Simulation summary

FrInO2 in I-42d, #122, +2% uniaxial deformation along [100] by DFT-r2SCAN → lowest optical-branch frequency at the BZ center (negative for an imaginary mode) 58.17 cm^-1, ε∞ (isotropic average) 3.737, long-wavelength refractive index n∞ averaged over polarisation directions 1.933
La2PdTe in R-3m, #166 by PET-OMat-S (machine-learned potential) → VRH shear modulus G 16.42 GPa, Hill-averaged Young's modulus 44.34 GPa, elastic stiffness coefficient c11 67.01 GPa, elastic stiffness coefficient c12 35.24 GPa, elastic stiffness coefficient c13 40.52 GPa, elastic stiffness coefficient c33 82.17 GPa
GaAl4P5 in R3m, #160 by DFT-PBEsol → lowest optical-branch frequency at the BZ center (negative for an imaginary mode) 63.13 cm^-1, ε∞ (isotropic average) 8.746, average lattice thermal conductivity at room temperature 43.10 W/(m·K), lattice thermal conductivity perpendicular to the c axis at room temperature 51.65 W/(m·K), orientation-averaged phonon thermal conductivity at room temperature for isotopically pure material 43.68 W/(m·K), long-wavelength refractive index n∞ averaged over polarisation directions 2.957
Cs3RbSe2 in P-4m2 by AK13 → hole eff. mass (directional harmonic avg.) 3.378 m_e
Sn3Pb in Pm-3m, #221 by DFT (LDA) → frequency of the highest optical mode at Γ in the computed cell 87.13 cm^-1, mixing energy relative to Pb and Sn in the Fm-3m structure 9.844 meV per atom
Rb4BeAs2 in R-3m, #166 by r2SCAN+D3(BJ) (remark: doubtful: it includes the strain energy of another functional's geometry) → formation energy -0.53 eV/atom
Ba2Br5 in Ibam, #72, under biaxial strain of -2.25% in the (001) plane, other dimensions fixed by DFT-r2SCAN → average DOS within approximately ±0.4 eV of the Fermi level 0.225 states/eV per atom, strain energy per atom 7.048 meV per atom, mean in-plane stress (negative in compression) -1.611 GPa
CaIn2SiGe in C2/m, #12 by DFT-PBEsol → mean atomic volume 24.0 A^3/atom
CdMg3O4 in R-3m by DFT-HSE06 → formation energy -2.31 eV/atom
Ga3AlPSb3 in Cm, #8, biaxially strained by -1% in the (010) plane by DFT-HSE06 → calculated VBM–CBM gap 0.67 eV
CrB2 in R-3m, #166 by DFT-PBEsol (remark: without LO-TO splitting) → highest optical phonon frequency at Γ 1061 cm^-1
LuAgSSe in R-3m, -3% biaxial strain in the (11-20) plane by DFT-PBEsol (remark: without LO-TO splitting) → highest optical phonon frequency at Γ 308 cm^-1